Relaxed structures from a DFT study of interstitial Be at the threading edge (a-type) dislocation in AlN (P63mc)

They can include metastable forms and reference structures, such as a clean host or a free molecule. Learned potentials proposed many of the starting structures, and made any amorphous part.

The defect in the dipole's cell (Al340BeN340, charge +2), relaxed in r2SCAN:
681
Lattice="26.4386 0 -0.0002 1.6211 26.9622 -0.0001 0 0 9.9566" pbc="T T T"
Al 20.694 13.564 0
Al 22.173 16.181 0.013
Al 19.289 16.387 0.015
Al 16.39 16.659 0.004
Al 20.874 19.022 0.007
Al 18.033 19.315 0.031
Al 15.066 19.513 0.005
Al 24.398 22.01 0.042
Al 16.963 22.104 0.001
Al 22.204 24.454 0
N 6.196 8.785 1.846
N 8.975 9.058 1.813
N 7.478 11.63 1.848
N 23.519 19.137 1.836
N 18.941 0.169 1.904
N 22.21 0.156 1.9
N 15.628 0.334 1.9
N 25.524 0.287 1.893
N 2.409 0.457 1.89
N 12.306 0.54 1.899
N 5.724 0.614 1.893
N 9.012 0.661 1.897
N 20.585 2.814 1.893
N 23.823 2.841 1.891
N 17.344 2.88 1.896
N 0.666 2.961 1.89
N 14.048 3.048 1.896
N 3.984 3.13 1.891
N 7.344 3.32 1.896
N 10.696 3.277 1.897
N 19.02 5.506 1.89
N 22.198 5.481 1.887
N 25.389 5.538 1.887
N 15.818 5.613 1.894
N 2.182 5.675 1.891
N 12.543 5.823 1.9
N 5.483 5.895 1.899
N 8.993 6.243 1.925
N 20.661 8.181 1.881
N 23.725 8.195 1.879
N 17.615 8.263 1.882
N 26.775 8.303 1.876
N 14.623 8.437 1.877
N 3.33 8.498 1.871
N 11.742 8.714 1.853
N 19.203 10.937 1.878
N 22.185 10.886 1.874
N 25.167 10.966 1.87
N 16.26 11.109 1.878
N 1.67 11.161 1.869
N 4.575 11.402 1.861
N 13.359 11.35 1.87
N 10.472 11.609 1.851
N 20.705 13.601 1.876
N 23.653 13.618 1.866
N 17.786 13.776 1.881
N 26.565 13.828 1.866
N 14.884 14.017 1.88
N 3.04 14.056 1.865
N 11.964 14.229 1.868
N 5.975 14.25 1.861
N 8.973 14.31 1.861
N 22.176 16.252 1.873
N 19.295 16.419 1.891
N 25.043 16.477 1.854
N 1.51 16.717 1.865
N 16.408 16.689 1.894
N 4.46 16.896 1.866
N 13.47 16.881 1.88
N 7.461 16.988 1.867
N 10.479 16.983 1.872
N 20.823 19.049 1.916
N 18.015 19.345 1.916
N 26.354 19.367 1.86
N 2.877 19.536 1.866
N 15.06 19.53 1.892
N 5.911 19.642 1.872
N 12.037 19.642 1.883
N 8.976 19.68 1.876
N 20.191 21.857 1.949
N 24.354 21.862 1.879
N 16.936 22.098 1.908
N 27.52 22.111 1.86
N 4.237 22.241 1.878
N 7.406 22.322 1.882
N 10.574 22.327 1.888
N 13.746 22.251 1.896
N 22.2 24.388 1.923
N 18.823 24.581 1.915
N 25.581 24.573 1.892
N 2.472 24.765 1.887
N 15.5 24.795 1.905
N 5.748 24.905 1.887
N 12.233 24.938 1.897
N 8.995 24.975 1.891
Al 18.954 1.997 2.474
Al 22.207 1.979 2.472
Al 15.662 2.147 2.474
Al 25.49 2.088 2.471
Al 2.361 2.25 2.471
Al 5.693 2.42 2.47
Al 12.335 2.352 2.474
Al 9.011 2.479 2.472
Al 20.603 4.62 2.474
Al 23.805 4.644 2.472
Al 17.396 4.686 2.475
Al 0.597 4.755 2.472
Al 14.141 4.846 2.477
Al 3.874 4.918 2.474
Al 7.247 5.117 2.49
Al 10.804 5.068 2.499
Al 19.11 7.303 2.478
Al 22.196 7.278 2.476
Al 25.286 7.334 2.474
Al 16.051 7.409 2.48
Al 1.911 7.464 2.475
Al 13.055 7.595 2.48
Al 4.898 7.656 2.477
Al 10.212 7.902 2.481
Al 7.7 7.957 2.488
Al 20.68 9.967 2.478
Al 23.7 9.981 2.475
Al 17.678 10.054 2.48
Al 26.699 10.095 2.472
Al 14.726 10.234 2.476
Al 3.208 10.292 2.469
Al 11.826 10.494 2.468
Al 6.103 10.552 2.466
Al 8.969 10.756 2.465
Al 19.197 12.71 2.482
Al 22.185 12.654 2.478
Al 25.168 12.742 2.471
Al 16.26 12.898 2.479
Al 1.656 12.952 2.467
Al 13.354 13.138 2.474
Al 4.568 13.184 2.466
Al 7.487 13.377 2.469
Al 10.447 13.359 2.471
Al 20.69 15.35 2.491
Al 23.676 15.369 2.474
Al 17.764 15.55 2.484
Al 26.574 15.608 2.465
Al 3.044 15.841 2.465
Al 14.87 15.806 2.483
Al 5.985 16.02 2.468
Al 11.943 16.001 2.476
Al 8.967 16.076 2.471
Al 22.202 17.972 2.477
Al 19.315 18.171 2.494
Al 25.029 18.232 2.46
Al 1.461 18.5 2.465
Al 16.459 18.478 2.497
Al 4.428 18.677 2.466
Al 13.506 18.663 2.482
Al 7.453 18.766 2.469
Al 10.492 18.762 2.474
Al 18.418 21.104 2.468
Al 26.082 21.132 2.469
Al 2.711 21.312 2.463
Al 15.271 21.307 2.478
Al 5.846 21.424 2.465
Al 12.128 21.425 2.475
Al 8.988 21.464 2.47
Al 20.442 23.681 2.478
Al 23.967 23.66 2.481
Al 17.09 23.892 2.479
Al 27.317 23.887 2.464
Al 4.151 24.027 2.465
Al 13.822 24.044 2.477
Al 7.387 24.112 2.468
Al 10.6 24.119 2.472
Al 22.198 26.263 2.474
Al 18.867 26.408 2.47
Al 25.523 26.381 2.474
Al 2.413 26.554 2.469
Al 15.541 26.602 2.475
Al 5.72 26.701 2.468
Al 12.252 26.742 2.473
Al 8.995 26.776 2.47
Al 21.369 20.637 2.633
Be 23.676 20.574 2.569
N 22.754 20.737 4.014
N 10.247 7.82 4.337
N 7.673 7.854 4.337
N 6.105 10.522 4.345
N 8.966 10.726 4.322
N 10.437 13.34 4.347
N 7.492 13.358 4.343
N 23.679 15.355 4.35
N 22.148 17.917 4.338
N 24.942 18.246 4.34
N 18.952 2.012 4.386
N 22.206 1.992 4.383
N 25.488 2.108 4.379
N 15.661 2.168 4.386
N 2.358 2.273 4.38
N 5.694 2.443 4.385
N 12.333 2.373 4.389
N 9.011 2.499 4.388
N 20.604 4.63 4.378
N 17.4 4.698 4.38
N 23.803 4.657 4.376
N 0.591 4.771 4.375
N 3.866 4.938 4.38
N 14.146 4.863 4.383
N 7.254 5.143 4.389
N 10.785 5.102 4.388
N 19.115 7.301 4.37
N 22.196 7.28 4.369
N 25.28 7.334 4.366
N 16.065 7.4 4.368
N 1.894 7.456 4.362
N 4.863 7.629 4.355
N 13.085 7.57 4.36
N 17.672 10.041 4.367
N 20.678 9.962 4.366
N 23.701 9.977 4.363
N 26.702 10.083 4.359
N 14.72 10.214 4.364
N 3.209 10.274 4.357
N 11.821 10.468 4.351
N 22.184 12.649 4.363
N 19.183 12.697 4.367
N 25.177 12.731 4.356
N 1.664 12.938 4.356
N 16.242 12.876 4.368
N 13.34 13.118 4.362
N 4.578 13.165 4.352
N 20.671 15.33 4.369
N 17.736 15.523 4.371
N 26.567 15.604 4.353
N 3.043 15.829 4.355
N 14.859 15.79 4.373
N 5.987 16.009 4.353
N 11.935 15.987 4.362
N 8.965 16.067 4.355
N 19.279 18.128 4.372
N 1.414 18.496 4.356
N 16.472 18.467 4.389
N 4.408 18.673 4.36
N 13.513 18.655 4.375
N 7.447 18.764 4.363
N 10.494 18.758 4.367
N 18.502 21.094 4.412
N 25.878 21.124 4.372
N 2.646 21.317 4.374
N 15.302 21.307 4.395
N 5.827 21.432 4.372
N 12.141 21.43 4.382
N 8.987 21.471 4.374
N 20.435 23.682 4.407
N 23.922 23.692 4.384
N 17.106 23.895 4.403
N 27.282 23.887 4.378
N 4.136 24.04 4.377
N 7.384 24.126 4.378
N 10.604 24.132 4.382
N 13.832 24.055 4.39
N 22.186 26.276 4.394
N 18.865 26.436 4.389
N 25.515 26.396 4.386
N 2.404 26.572 4.38
N 15.544 26.62 4.391
N 5.717 26.722 4.381
N 8.996 26.795 4.383
N 12.253 26.76 4.387
Al 7.342 3.345 4.949
Al 2.172 5.688 4.949
Al 12.548 5.833 4.937
Al 5.466 5.904 4.932
Al 8.976 6.303 4.857
Al 6.201 8.745 4.948
Al 8.971 8.998 4.935
Al 18.936 0.219 4.966
Al 22.217 0.197 4.961
Al 25.531 0.322 4.96
Al 15.611 0.383 4.967
Al 2.412 0.487 4.959
Al 5.724 0.639 4.957
Al 12.294 0.572 4.963
Al 9.007 0.685 4.959
Al 20.587 2.842 4.961
Al 17.339 2.912 4.961
Al 23.829 2.87 4.958
Al 0.668 2.99 4.956
Al 14.041 3.081 4.958
Al 3.983 3.158 4.954
Al 10.69 3.31 4.95
Al 19.023 5.518 4.959
Al 22.2 5.495 4.959
Al 15.824 5.625 4.955
Al 25.388 5.553 4.955
Al 20.662 8.176 4.963
Al 23.726 8.191 4.961
Al 17.615 8.253 4.964
Al 26.775 8.295 4.958
Al 14.624 8.419 4.963
Al 3.324 8.481 4.957
Al 11.737 8.68 4.951
Al 19.193 10.913 4.97
Al 22.187 10.868 4.967
Al 25.178 10.947 4.962
Al 1.682 11.139 4.957
Al 16.243 11.081 4.967
Al 13.341 11.322 4.961
Al 4.588 11.377 4.955
Al 7.487 11.599 4.953
Al 10.456 11.577 4.955
Al 20.693 13.559 4.978
Al 23.666 13.586 4.967
Al 17.757 13.732 4.976
Al 26.582 13.804 4.958
Al 3.059 14.031 4.956
Al 14.857 13.985 4.968
Al 5.988 14.228 4.956
Al 11.942 14.203 4.962
Al 8.968 14.291 4.957
Al 22.18 16.171 4.976
Al 19.244 16.326 4.993
Al 25.047 16.455 4.965
Al 1.519 16.694 4.957
Al 16.376 16.654 4.981
Al 4.467 16.879 4.958
Al 13.448 16.858 4.972
Al 7.461 16.975 4.959
Al 10.469 16.969 4.964
Al 23.415 19.083 4.96
Al 18.004 19.303 5.014
Al 26.301 19.34 4.961
Al 2.855 19.521 4.961
Al 15.051 19.511 4.986
Al 5.903 19.637 4.961
Al 12.031 19.634 4.971
Al 8.972 19.676 4.964
Al 24.128 21.908 4.956
Al 16.905 22.116 4.996
Al 27.442 22.107 4.973
Al 4.217 22.25 4.961
Al 7.4 22.332 4.961
Al 10.569 22.337 4.966
Al 13.737 22.262 4.976
Al 22.204 24.469 4.976
Al 25.579 24.607 4.968
Al 18.78 24.672 4.98
Al 2.468 24.786 4.96
Al 15.482 24.829 4.974
Al 5.748 24.927 4.959
Al 8.993 24.994 4.961
Al 12.225 24.96 4.966
Al 19.936 22.067 5.137
Al 20.766 18.665 5.161
N 3.33 8.499 6.849
N 11.742 8.714 6.831
N 6.195 8.785 6.825
N 8.975 9.058 6.792
N 25.166 10.967 6.848
N 1.668 11.165 6.848
N 4.574 11.404 6.84
N 13.359 11.35 6.848
N 7.478 11.63 6.827
N 10.472 11.609 6.83
N 23.65 13.617 6.844
N 26.559 13.838 6.847
N 3.038 14.059 6.844
N 11.963 14.229 6.847
N 5.973 14.251 6.839
N 8.972 14.31 6.84
N 22.159 16.228 6.834
N 25.018 16.501 6.848
N 1.499 16.723 6.843
N 4.454 16.897 6.844
N 7.458 16.988 6.846
N 23.383 19.158 6.838
N 26.296 19.369 6.835
N 2.849 19.531 6.846
N 24.087 21.864 6.841
N 18.938 0.175 6.883
N 22.207 0.164 6.877
N 15.633 0.328 6.881
N 25.52 0.285 6.871
N 2.405 0.452 6.869
N 12.308 0.537 6.878
N 5.722 0.612 6.872
N 9.012 0.66 6.876
N 20.583 2.816 6.872
N 23.823 2.843 6.87
N 17.342 2.881 6.874
N 0.665 2.96 6.868
N 14.05 3.046 6.876
N 3.983 3.128 6.87
N 7.344 3.319 6.875
N 10.696 3.276 6.876
N 19.019 5.506 6.868
N 22.198 5.482 6.866
N 25.389 5.539 6.865
N 15.818 5.613 6.872
N 2.181 5.675 6.869
N 12.544 5.822 6.878
N 5.482 5.895 6.878
N 8.992 6.243 6.903
N 20.66 8.181 6.859
N 23.725 8.195 6.857
N 17.615 8.263 6.86
N 26.775 8.304 6.854
N 14.623 8.437 6.856
N 19.202 10.935 6.856
N 22.185 10.885 6.852
N 16.26 11.111 6.857
N 20.7 13.594 6.853
N 17.787 13.781 6.862
N 14.884 14.017 6.858
N 19.295 16.433 6.869
N 16.407 16.688 6.87
N 13.47 16.881 6.859
N 10.478 16.983 6.851
N 20.819 19.05 6.902
N 18.02 19.337 6.889
N 15.063 19.528 6.872
N 5.9 19.64 6.851
N 12.038 19.641 6.861
N 8.973 19.679 6.855
N 20.317 21.82 6.911
N 16.983 22.077 6.895
N 27.416 22.081 6.867
N 4.208 22.233 6.859
N 13.758 22.247 6.877
N 7.399 22.319 6.862
N 10.575 22.326 6.867
N 22.191 24.424 6.896
N 18.841 24.563 6.891
N 25.56 24.568 6.88
N 2.456 24.751 6.867
N 15.508 24.786 6.884
N 5.742 24.9 6.866
N 12.236 24.935 6.875
N 8.994 24.972 6.87
Al 25.489 2.087 7.448
Al 2.359 2.247 7.448
Al 5.692 2.418 7.449
Al 3.206 10.294 7.447
Al 11.826 10.494 7.447
Al 6.103 10.553 7.444
Al 8.968 10.756 7.443
Al 25.167 12.744 7.45
Al 1.652 12.958 7.445
Al 4.566 13.186 7.444
Al 7.486 13.377 7.447
Al 10.446 13.359 7.45
Al 26.557 15.627 7.443
Al 3.034 15.846 7.443
Al 5.981 16.021 7.446
Al 8.966 16.077 7.449
Al 24.927 18.298 7.423
Al 1.413 18.512 7.437
Al 4.41 18.679 7.442
Al 7.447 18.767 7.447
Al 21.969 20.59 7.425
Al 25.828 21.127 7.382
Al 2.653 21.307 7.43
Al 5.831 21.423 7.442
Al 8.985 21.463 7.448
Al 23.925 23.634 7.426
Al 27.286 23.87 7.437
Al 4.14 24.021 7.442
Al 7.383 24.11 7.446
Al 25.516 26.378 7.443
Al 2.406 26.545 7.445
Al 5.717 26.697 7.446
Al 8.994 26.775 7.448
Al 18.952 1.999 7.453
Al 22.207 1.982 7.45
Al 15.664 2.143 7.454
Al 12.337 2.349 7.453
Al 9.012 2.478 7.451
Al 20.602 4.621 7.452
Al 23.805 4.645 7.451
Al 17.395 4.687 7.453
Al 0.597 4.754 7.45
Al 14.142 4.845 7.455
Al 3.874 4.918 7.452
Al 7.247 5.117 7.468
Al 10.806 5.066 7.478
Al 19.109 7.303 7.456
Al 22.196 7.278 7.454
Al 25.287 7.335 7.453
Al 16.051 7.409 7.458
Al 1.911 7.465 7.454
Al 13.055 7.594 7.459
Al 4.898 7.656 7.455
Al 10.212 7.902 7.459
Al 7.7 7.957 7.467
Al 20.679 9.967 7.457
Al 23.7 9.982 7.453
Al 17.677 10.053 7.459
Al 26.699 10.096 7.451
Al 14.726 10.235 7.455
Al 19.194 12.707 7.463
Al 22.184 12.654 7.457
Al 16.26 12.9 7.459
Al 13.354 13.138 7.452
Al 20.681 15.339 7.474
Al 23.666 15.369 7.455
Al 17.766 15.558 7.474
Al 14.871 15.806 7.462
Al 11.943 16.001 7.455
Al 22.177 17.926 7.489
Al 19.316 18.19 7.527
Al 16.463 18.476 7.477
Al 13.508 18.663 7.462
Al 10.491 18.762 7.452
Al 18.501 21.067 7.5
Al 15.292 21.302 7.465
Al 12.132 21.424 7.454
Al 20.493 23.662 7.484
Al 17.104 23.879 7.467
Al 13.826 24.04 7.458
Al 10.6 24.118 7.451
Al 22.197 26.273 7.455
Al 18.876 26.397 7.46
Al 15.545 26.596 7.456
Al 12.253 26.74 7.452
N 19.115 7.301 9.348
N 22.196 7.28 9.347
N 25.28 7.335 9.344
N 16.066 7.399 9.346
N 1.894 7.457 9.34
N 4.864 7.629 9.333
N 13.086 7.569 9.338
N 10.247 7.819 9.315
N 7.673 7.855 9.315
N 17.673 10.043 9.346
N 20.677 9.962 9.345
N 23.701 9.977 9.341
N 26.702 10.084 9.337
N 14.723 10.217 9.343
N 3.209 10.275 9.335
N 6.106 10.523 9.323
N 11.823 10.468 9.329
N 8.967 10.726 9.3
N 22.183 12.648 9.341
N 19.186 12.699 9.347
N 25.177 12.73 9.334
N 1.664 12.939 9.334
N 16.25 12.886 9.347
N 13.344 13.119 9.341
N 4.578 13.165 9.33
N 10.439 13.34 9.325
N 7.493 13.358 9.322
N 20.676 15.33 9.348
N 23.673 15.353 9.332
N 26.567 15.608 9.33
N 3.044 15.829 9.333
N 5.989 16.009 9.331
N 11.94 15.988 9.34
N 8.967 16.067 9.333
N 22.163 17.892 9.345
N 24.943 18.268 9.311
N 1.417 18.498 9.332
N 4.412 18.672 9.337
N 7.45 18.764 9.34
N 10.498 18.758 9.346
N 25.89 21.122 9.327
N 2.659 21.313 9.341
N 5.831 21.431 9.347
N 18.952 2.005 9.366
N 22.206 1.994 9.362
N 25.489 2.113 9.357
N 15.665 2.159 9.365
N 2.358 2.275 9.357
N 5.694 2.443 9.363
N 12.334 2.371 9.367
N 9.012 2.498 9.366
N 20.603 4.629 9.356
N 17.4 4.695 9.359
N 23.803 4.658 9.354
N 0.591 4.772 9.353
N 3.866 4.938 9.358
N 14.148 4.861 9.362
N 7.254 5.143 9.367
N 10.786 5.101 9.366
N 17.768 15.55 9.357
N 14.87 15.792 9.352
N 19.354 18.182 9.388
N 16.493 18.469 9.368
N 13.523 18.656 9.355
N 21.829 20.631 9.389
N 18.552 21.092 9.412
N 15.322 21.308 9.375
N 12.147 21.429 9.36
N 8.99 21.47 9.352
N 20.483 23.643 9.403
N 23.94 23.679 9.375
N 17.117 23.891 9.38
N 27.287 23.894 9.356
N 4.138 24.041 9.354
N 7.385 24.126 9.356
N 10.606 24.132 9.36
N 13.836 24.054 9.369
N 22.195 26.268 9.379
N 18.876 26.402 9.374
N 25.517 26.412 9.359
N 2.405 26.575 9.356
N 15.547 26.614 9.369
N 5.718 26.723 9.358
N 8.997 26.795 9.361
N 12.255 26.759 9.365
Al 8.976 6.303 9.835
Al 18.937 0.208 9.944
Al 22.216 0.2 9.941
Al 25.536 0.331 9.937
Al 15.62 0.366 9.942
Al 2.414 0.49 9.936
Al 5.725 0.64 9.935
Al 12.297 0.569 9.94
Al 9.008 0.684 9.936
Al 20.585 2.841 9.939
Al 17.34 2.908 9.939
Al 23.828 2.871 9.936
Al 0.67 2.992 9.934
Al 14.044 3.076 9.936
Al 3.984 3.159 9.932
Al 7.343 3.345 9.927
Al 10.691 3.309 9.928
Al 19.022 5.518 9.937
Al 22.2 5.495 9.937
Al 15.824 5.624 9.933
Al 25.388 5.553 9.933
Al 2.173 5.688 9.927
Al 12.549 5.832 9.915
Al 5.466 5.904 9.91
Al 20.661 8.177 9.942
Al 23.726 8.191 9.939
Al 17.616 8.254 9.943
Al 26.775 8.296 9.936
Al 14.626 8.42 9.941
Al 3.325 8.482 9.935
Al 6.201 8.745 9.926
Al 11.737 8.679 9.929
Al 8.972 8.998 9.913
Al 19.194 10.916 9.948
Al 22.187 10.868 9.945
Al 25.177 10.947 9.939
Al 1.682 11.14 9.934
Al 16.246 11.086 9.945
Al 13.342 11.323 9.939
Al 4.588 11.377 9.932
Al 7.487 11.599 9.931
Al 10.457 11.577 9.933
Al 23.666 13.586 9.945
Al 26.582 13.806 9.933
Al 3.059 14.031 9.933
Al 14.861 13.988 9.947
Al 5.989 14.228 9.934
Al 11.944 14.203 9.941
Al 8.969 14.291 9.935
Al 25.043 16.458 9.923
Al 1.52 16.694 9.932
Al 4.469 16.878 9.935
Al 13.456 16.859 9.95
Al 7.463 16.975 9.937
Al 10.472 16.969 9.942
Al 23.413 19.058 9.939
Al 26.311 19.341 9.928
Al 2.862 19.52 9.934
Al 5.906 19.637 9.937
Al 12.037 19.634 9.949
Al 8.975 19.676 9.941
Al 20.319 21.832 9.938
Al 27.483 22.112 9.914
Al 4.226 22.25 9.933
Al 7.404 22.331 9.938
Al 10.574 22.336 9.943
Al 25.607 24.643 9.939
Al 2.476 24.793 9.937
Al 15.493 24.821 9.95
Al 5.75 24.928 9.937
Al 8.994 24.994 9.939
Al 12.228 24.958 9.944
Al 17.768 13.75 9.952
Al 13.75 22.26 9.95
Al 18.82 24.606 9.955
